## Sn2H2Cl4 in P21/c
r²SCAN+rVV10 results
mean first-shell distance at the Sn site: 1.700 Å